Simulation summary

According to HISS, a Si substitutional on Sn in tetragonal MgAg2SnTe4 in I-4 (1 out of 5) has a theoretical maximum bandgap in the neighbourhood of the Fermi energy of 1.654 eV and a theoretical gap between the highest occupied and lowest unoccupied levels of 1.654 eV.
According to CAM-B3LYP, cubic LiNbFeSn in F-43m has a theoretical maximum bandgap in the neighbourhood of the Fermi energy of 3.650 eV and a theoretical gap between the highest occupied and lowest unoccupied levels of 3.650 eV.
According to r2SCAN+D3(BJ)-ATM, a Ge substitutional on Sn in orthorhombic BeSnPAs in I212121 (1 out of 8) has a theoretical maximum bandgap in the neighbourhood of the Fermi energy of 0.921 eV and a theoretical gap between the highest occupied and lowest unoccupied levels of 0.921 eV.
At the HSE06 level, a vanadium substitutional on Nb in orthorhombic Cs5Nb2S4Cl9 in Immm (1 out of 4) shows a theoretical maximum bandgap in the neighbourhood of the Fermi energy of 2.587 eV and a theoretical gap between the highest occupied and lowest unoccupied levels of 2.587 eV.
According to r2SCAN+rVV10, a neutral O monovacancy (site 3 of 5) in orthorhombic SrPb3Ti4O12 in Amm2 (supercell of 40 atoms) has a theoretical maximum bandgap in the neighbourhood of the Fermi energy of 1.732 eV and a theoretical gap between the highest occupied and lowest unoccupied levels of 0.283 eV.
According to vdW-DF, a Cu substitutional on W in ReO3-type WO3 (25% Cu doping) has a theoretical maximum bandgap in the neighbourhood of the Fermi energy of 1.668 eV. When undoped WO3 (P21/c) is measured, the band gap is 2.6 eV (bulk).
At the vdW-DF2 level, a sheet of Pt3SeS5 shows a theoretical maximum bandgap in the neighbourhood of the Fermi energy of 1.693 eV and a theoretical gap between the highest occupied and lowest unoccupied levels of 1.693 eV.
According to HSE06, a neutral S monovacancy (4-fold site) in orthorhombic MgTa2S4 in Imm2 (supercell of 35 atoms) has a theoretical maximum bandgap in the neighbourhood of the Fermi energy of 0.638 eV and a theoretical gap between the highest occupied and lowest unoccupied levels of 0.638 eV.